r2SCAN+rVV10 predicts that GaP (110) (F-43m) with a Nb4O5 (100) (P4_2/nmc) overlayer (remark: this method failed a lab check: work of separation) has an interfacial work of separation of 2.04 J/m^2. r2SCAN+rVV10 with HSE06 band edges predicts that a V2O5 (001) (P2_1/m)/KLaS2 (0001) (R-3m) junction has a ΔE_v (film relative to the substrate) of -2.16 eV and a ΔE_c (film relative to the substrate) of -2.77 eV. r2SCAN+rVV10 with HSE06 band edges gives Nb2C (100) (Pnma) on top of AgScSe2 (10-12) (P-3m1) (remark: this method failed a lab check: a barrier's change between two metals on one substrate) a φ_Bn of 0.44 eV and a φ_Bp of 0.92 eV. r2SCAN+rVV10 with HSE06 band edges gives a PtSe2/WSi2N4 van der Waals heterostructure (remark: this method failed a lab check: barrier for holes) a ΔE_v (bottom layer relative to the top layer) of 0.126 eV. r2SCAN+rVV10 with HSE06 band edges predicts that Zr (0001) (P6_3/mmc) on top of NaBiO3 (0001) (R-3) (remark: this method failed a lab check: a barrier's change between two metals on one substrate) has a φ_Bn of -0.79 eV and a φ_Bp of 3.42 eV. r2SCAN+rVV10 gives Pnma Ni2Si(001) on I4/mmm Pt2Si(101) an interfacial work of separation of 3.16 J/m^2, a minimum distance across the interface d_min of 2.29 angstrom and a ΔΦ (film relative to the substrate) of -0.47 eV. DFT (r2SCAN) gives the a-SiO0.44N1.04/InAlAs2 heterojunction (remark: a learned potential made the glass; this method failed its lab check) a dielectric layer mass density of 2.609 g/cm³ and an electronic contribution to the insulator's dielectric constant of 3.225. r2SCAN+rVV10 with HSE06 band edges predicts that a BaO (100) (Fm-3m)/BP (100) (F-43m) junction has a ΔE_v (film relative to the substrate) of -2.28 eV and a ΔE_c (film relative to the substrate) of -1.00 eV. r2SCAN+rVV10 gives InGaO3 (0001) (P6_3/mmc) with a HfIr3 (111) (Pm-3m) overlayer (remark: this method failed a lab check: work of separation) an interfacial work of separation of 2.66 J/m^2. r2SCAN+rVV10 gives ZrS2 (0001) (P-3m1) with an Ag (111) (Fm-3m) overlayer (remark: this method failed a lab check: work of separation) an interfacial work of separation of 0.80 J/m^2. DFT (r2SCAN) gives GaSb (001) contacted by IrGe an interface energy E_int of 0.89 J/m^2. r2SCAN with hybrid band edges gives the a-B0.9Nb0.1O1.6/4H-SiC heterojunction (remark: a learned potential made the glass) a valence-band offset ΔE_v (hole barrier) of 3.495 eV. When Ag on ZrO2 is measured, the work of adhesion is 0.43 J/m² (liquid metal). r2SCAN+rVV10 predicts that Ag(111) on ZrO2(−111) (baddeleyite structure) (remark: this method failed a lab check: a work of adhesion's change between two substrates) has an interfacial work of separation of 0.72 J/m^2, a W_adh (upper limit 2 × metal surface energy) of 0.72 J/m^2 and a contact angle of 115 °. r2SCAN+rVV10 with dielectric-dependent hybrid r2SCAN band edges predicts that F-43m GaP(110) on P-4m2 Si3Ge(112) [diamond structure (110)] (remark: not checked against measurements) has a ΔE_v (film relative to the substrate) of -0.71 eV and a ΔE_c (film relative to the substrate) of 0.79 eV. r2SCAN+rVV10 predicts that Gd3GaO6 (110) (Cmc2_1) with a VNi3 (001) (I4/mmm) overlayer (remark: this method failed a lab check: work of separation) has an interfacial work of separation of 1.94 J/m^2. DFT (r2SCAN) predicts that ZnO (000-1) contacted by NbPtSi has an interface energy E_int of 1.44 J/m^2. r2SCAN+rVV10 gives SbI3 (0001) (R-3) with a Pt (111) (Fm-3m) overlayer (remark: this method failed a lab check: work of separation) an interfacial work of separation of 0.80 J/m^2. r2SCAN+rVV10 with HSE06 band edges gives a PdS2/MoSeS van der Waals heterostructure (remark: this method failed a lab check: barrier for holes) a ΔE_v (bottom layer relative to the top layer) of -0.057 eV. r2SCAN+rVV10 predicts that Si3N4 (10-10) (P31c) with a PbSe (111) (Fm-3m) overlayer has an interfacial work of separation of 1.60 J/m^2, a minimum distance across the interface d_min of 2.22 angstrom and an interface dipole Δ of -1.21 eV. r2SCAN+rVV10 with HSE06 band edges gives PtGe2 (101) (Pnnm) on top of ScPdSb (100) (F-43m) (remark: this method failed a lab check: a barrier's change between two metals on one substrate) a φ_Bn of 0.55 eV and a φ_Bp of -0.15 eV. r2SCAN+rVV10 predicts that NbO2 (101) (I4_1/a) with a TiAl3 (101) (I4/mmm) overlayer has a minimum distance across the interface d_min of 1.77 angstrom and an interface dipole Δ of 0.89 eV. r2SCAN+rVV10 predicts that Cu (100)/monolayer SnSe2 (remark: the sheet didn't stay whole) has a work of separation without relaxation of 2.117 J/m^2, an interface distance d of 1.96 angstrom, a work function Φ of the contact of 4.650 eV and an E_vac(with sheet) − E_vac(without sheet) of 0.438 eV. r2SCAN+rVV10 predicts that Fm-3m MgO(100) on P21/c Pb2O3(10-1) has an interfacial work of separation of 0.74 J/m^2, a minimum distance across the interface d_min of 2.13 angstrom and an interface dipole Δ of -0.30 eV. a dielectric-dependent hybrid + SOC gives the Sr0.5Pb0.5HfO3/SrHfO3 heterojunction, pseudomorphic on Sr0.5Pb0.5HfO3(001) (remark: this method failed a lab check: barrier for electrons) a ΔE_c (second layer relative to the first layer) of 0.953 eV.